Calculated properties

Task: estimate the PET-OMAD-S+D3(BJ) (machine-learned potential) result for strontium orthogermanate (P2₁/m, monoclinic) (at 2 GPa).
Answer: volume per atom 14.5 A^3/atom